DFT results

petedunnite (CaZnSi2O6) in C2/c was studied in DFT (r2SCAN), where its degree of elongation of the equilibrium particle shape equals 1.103, its flatness of the equilibrium crystal habit equals 1.2, its area fraction of the dominant facet family in the Wulff shape equals 43 %, its mean surface energy of the equilibrium morphology equals 0.99 J/m², its ΔEf (5 nm particle) equals -2.782 eV/atom and its Wulff shape sphericity Ψ equals 0.89.
B1 TaC was studied in DFT (r2SCAN), where its degree of elongation of the equilibrium particle shape equals 1, its flatness of the equilibrium crystal habit equals 1, its area fraction of the dominant facet family in the Wulff shape equals 100 %, its mean surface energy of the equilibrium morphology equals 1.679 J/m² and its ΔEf (5 nm particle) equals -0.514 eV/atom. Measurements on TaC (phase not stated) find a mean surface energy of 1.29 J/m² (1373 K).
Within DFT (r2SCAN), Hf3TiN4 in R-3m is found to have a degree of elongation of the equilibrium particle shape of 1, a flatness of the equilibrium crystal habit of 1.01, an area fraction of the dominant facet family in the Wulff shape of 92.8 %, a mean surface energy of the equilibrium morphology of 1.61 J/m², a ΔEf (5 nm particle) of -1.717 eV/atom and a Wulff shape sphericity Ψ of 0.82.
Within DFT (r2SCAN), Sc2ZnN in No. 63 is found to have a degree of elongation of the equilibrium particle shape of 1.11, a flatness of the equilibrium crystal habit of 1.019, an area fraction of the dominant facet family in the Wulff shape of 48 %, a mean surface energy of the equilibrium morphology of 1.46 J/m², a ΔEf (5 nm particle) of -1.054 eV/atom and a Wulff shape sphericity Ψ of 0.90.
Zr5GeSb3 in P63/mcm was studied in DFT (r2SCAN), where its degree of elongation of the equilibrium particle shape equals 1, its flatness of the equilibrium crystal habit equals 1, its area fraction of the dominant facet family in the Wulff shape equals 48 %, its mean surface energy of the equilibrium morphology equals 1.22 J/m², its ΔEf (5 nm particle) equals -0.685 eV/atom and its Wulff shape sphericity Ψ equals 0.93.
Within r2SCAN+rVV10, BaIn4Se7 in No. 31 (remark: with most of the surface rearranged) is found to have a degree of elongation of the equilibrium particle shape of 1.04.
Sc5Te8 in No. 12 was studied in r2SCAN+rVV10, where its degree of elongation of the equilibrium particle shape equals 1.11, its flatness of the equilibrium crystal habit equals 1.03, its area fraction of the dominant facet family in the Wulff shape equals 43 %, its mean surface energy of the equilibrium morphology equals 0.538 J/m², its ΔEf (5 nm particle) equals -1.225 eV/atom and its Wulff shape sphericity Ψ equals 0.92.
LiBiSn3Te5 in R3m was studied in r2SCAN+rVV10, where its degree of elongation of the equilibrium particle shape equals 1 and its Wulff shape sphericity Ψ equals 0.94.
Within r2SCAN+rVV10, Ag2HgGeSeS3 in No. 8 is found to have a degree of elongation of the equilibrium particle shape of 1.08, a flatness of the equilibrium crystal habit of 1.042, an area fraction of the dominant facet family in the Wulff shape of 29 % and a Wulff shape sphericity Ψ of 0.93.
Within DFT (r2SCAN), Hf3NiN in No. 63 is found to have a degree of elongation of the equilibrium particle shape of 1.07, a flatness of the equilibrium crystal habit of 1.01, an area fraction of the dominant facet family in the Wulff shape of 35 %, a mean surface energy of the equilibrium morphology of 2.274 J/m², a ΔEf (5 nm particle) of -0.801 eV/atom and a Wulff shape sphericity Ψ of 0.94.
Sc2TiN3 in No. 139 was studied in DFT (r2SCAN), where its degree of elongation of the equilibrium particle shape equals 1, its flatness of the equilibrium crystal habit equals 1.023, its mean surface energy of the equilibrium morphology equals 1.31 J/m², its ΔEf (5 nm particle) equals -1.953 eV/atom and its Wulff shape sphericity Ψ equals 0.81.
ZrCoP in No. 62 was studied in DFT (r2SCAN), where its degree of elongation of the equilibrium particle shape equals 1.03, its flatness of the equilibrium crystal habit equals 1.07, its area fraction of the dominant facet family in the Wulff shape equals 30.9 %, its mean surface energy of the equilibrium morphology equals 2.07 J/m², its ΔEf (5 nm particle) equals -0.914 eV/atom and its Wulff shape sphericity Ψ equals 0.94.
Within DFT (r2SCAN), TmRuSn2 in Cmcm is found to have a degree of elongation of the equilibrium particle shape of 1.04, a flatness of the equilibrium crystal habit of 1.1, an area fraction of the dominant facet family in the Wulff shape of 28.8 %, a mean surface energy of the equilibrium morphology of 1.13 J/m², a ΔEf (5 nm particle) of -0.352 eV/atom and a Wulff shape sphericity Ψ of 0.96.
Bi5Ru2O12 in No. 12 was studied in DFT (r2SCAN), where its degree of elongation of the equilibrium particle shape equals 1.14 and its mean surface energy of the equilibrium morphology equals 0.482 J/m².
β-CrPO4 in No. 63 was studied in r2SCAN+U, where its degree of elongation of the equilibrium particle shape equals 1.16, its flatness of the equilibrium crystal habit equals 1.2, its area fraction of the dominant facet family in the Wulff shape equals 50 %, its mean surface energy of the equilibrium morphology equals 1.12 J/m², its ΔEf (5 nm particle) equals -2.370 eV/atom and its Wulff shape sphericity Ψ equals 0.90.
Within r2SCAN+rVV10, InMo3Te3 in No. 176 is found to have a degree of elongation of the equilibrium particle shape of 4.07, a flatness of the equilibrium crystal habit of 1, a mean surface energy of the equilibrium morphology of 0.355 J/m², a ΔEf (5 nm particle) of -0.190 eV/atom and a Wulff shape sphericity Ψ of 0.75.
Within r2SCAN+rVV10, Cu2ZrTe3 in No. 12 is found to have a degree of elongation of the equilibrium particle shape of 1.37, a flatness of the equilibrium crystal habit of 1.481, an area fraction of the dominant facet family in the Wulff shape of 35 %, a mean surface energy of the equilibrium morphology of 0.46 J/m², a ΔEf (5 nm particle) of -0.494 eV/atom and a Wulff shape sphericity Ψ of 0.85.
Within DFT (r2SCAN), RbDyO2 in No. 166 is found to have a degree of elongation of the equilibrium particle shape of 1, a flatness of the equilibrium crystal habit of 1.11, an area fraction of the dominant facet family in the Wulff shape of 82 %, a mean surface energy of the equilibrium morphology of 0.59 J/m², a ΔEf (5 nm particle) of -2.885 eV/atom and a Wulff shape sphericity Ψ of 0.846.
Rb3I2Br in No. 71 was studied in r2SCAN+rVV10, where its degree of elongation of the equilibrium particle shape equals 1, its flatness of the equilibrium crystal habit equals 1.04, its area fraction of the dominant facet family in the Wulff shape equals 66 %, its mean surface energy of the equilibrium morphology equals 0.15 J/m² and its ΔEf (5 nm particle) equals -1.729 eV/atom.
MgRhIn4 in I4/mcm was studied in r2SCAN+rVV10, where its degree of elongation of the equilibrium particle shape equals 1.04, its flatness of the equilibrium crystal habit equals 1, its area fraction of the dominant facet family in the Wulff shape equals 21 %, its mean surface energy of the equilibrium morphology equals 0.94 J/m², its ΔEf (5 nm particle) equals -0.143 eV/atom and its Wulff shape sphericity Ψ equals 0.98.
trirutile NiTa2O6 was studied in DFT (r2SCAN), where its degree of elongation of the equilibrium particle shape equals 1.3, its flatness of the equilibrium crystal habit equals 1, its area fraction of the dominant facet family in the Wulff shape equals 42 %, its mean surface energy of the equilibrium morphology equals 1.30 J/m², its ΔEf (5 nm particle) equals -2.577 eV/atom and its Wulff shape sphericity Ψ equals 0.93.
Within DFT (r2SCAN), CaTa2C3 in No. 164 is found to have a degree of elongation of the equilibrium particle shape of 1.07, a flatness of the equilibrium crystal habit of 1, an area fraction of the dominant facet family in the Wulff shape of 92 %, a mean surface energy of the equilibrium morphology of 1.33 J/m², a ΔEf (5 nm particle) of -0.274 eV/atom and a Wulff shape sphericity Ψ of 0.82.
Within DFT (r2SCAN), NbV2C in Cmcm is found to have a degree of elongation of the equilibrium particle shape of 1.01, a flatness of the equilibrium crystal habit of 1.11, an area fraction of the dominant facet family in the Wulff shape of 18 %, a mean surface energy of the equilibrium morphology of 3.028 J/m², a ΔEf (5 nm particle) of -0.144 eV/atom and a Wulff shape sphericity Ψ of 0.97.
Within r2SCAN+rVV10, HfZn in No. 221 is found to have a degree of elongation of the equilibrium particle shape of 1, a flatness of the equilibrium crystal habit of 1, an area fraction of the dominant facet family in the Wulff shape of 38.9 %, a mean surface energy of the equilibrium morphology of 2.28 J/m², a ΔEf (5 nm particle) of 0.062 eV/atom and a Wulff shape sphericity Ψ of 0.98.
Y2BiO2 in I4/mmm was studied in DFT (r2SCAN), where its degree of elongation of the equilibrium particle shape equals 1, its flatness of the equilibrium crystal habit equals 1.02, its area fraction of the dominant facet family in the Wulff shape equals 42 %, its mean surface energy of the equilibrium morphology equals 0.866 J/m², its ΔEf (5 nm particle) equals -2.801 eV/atom and its Wulff shape sphericity Ψ equals 0.92.
Within r2SCAN+rVV10, Mg2HgZn2Se5 in I-4m2 is found to have a degree of elongation of the equilibrium particle shape of 1, a flatness of the equilibrium crystal habit of 1.52, an area fraction of the dominant facet family in the Wulff shape of 36 %, a mean surface energy of the equilibrium morphology of 0.47 J/m², a ΔEf (5 nm particle) of -0.842 eV/atom and a Wulff shape sphericity Ψ of 0.879.
Within r2SCAN+rVV10, double perovskite Sr2LuBiO6 is found to have a degree of elongation of the equilibrium particle shape of 1.02, a flatness of the equilibrium crystal habit of 1.03, an area fraction of the dominant facet family in the Wulff shape of 25 %, a mean surface energy of the equilibrium morphology of 1.42 J/m², a ΔEf (5 nm particle) of -2.583 eV/atom and a Wulff shape sphericity Ψ of 0.94.
Within DFT (r2SCAN), Ti15SiO32 in No. 1 is found to have a degree of elongation of the equilibrium particle shape of 1.15, an area fraction of the dominant facet family in the Wulff shape of 19 % and a Wulff shape sphericity Ψ of 0.909.
Within DFT (r2SCAN), Hf4BN2 in Cmcm is found to have a degree of elongation of the equilibrium particle shape of 1.02, a flatness of the equilibrium crystal habit of 1.019, an area fraction of the dominant facet family in the Wulff shape of 37 %, a mean surface energy of the equilibrium morphology of 2.19 J/m², a ΔEf (5 nm particle) of -1.093 eV/atom and a Wulff shape sphericity Ψ of 0.93.
Within DFT (r2SCAN), ZrVAl in Amm2 is found to have a degree of elongation of the equilibrium particle shape of 1.01, a flatness of the equilibrium crystal habit of 1.08, a mean surface energy of the equilibrium morphology of 1.942 J/m² and a ΔEf (5 nm particle) of -0.064 eV/atom.
Within r2SCAN+rVV10, CaSc2S4 in No. 62 is found to have a degree of elongation of the equilibrium particle shape of 1.014, a flatness of the equilibrium crystal habit of 1.14, an area fraction of the dominant facet family in the Wulff shape of 37 %, a mean surface energy of the equilibrium morphology of 0.88 J/m², a ΔEf (5 nm particle) of -2.158 eV/atom and a Wulff shape sphericity Ψ of 0.93.
β-Cu2V2O7 in No. 15 was studied in DFT (r2SCAN), where its degree of elongation of the equilibrium particle shape equals 1.1, its flatness of the equilibrium crystal habit equals 1.18, its area fraction of the dominant facet family in the Wulff shape equals 29 %, its mean surface energy of the equilibrium morphology equals 0.58 J/m², its ΔEf (5 nm particle) equals -1.825 eV/atom and its Wulff shape sphericity Ψ equals 0.92.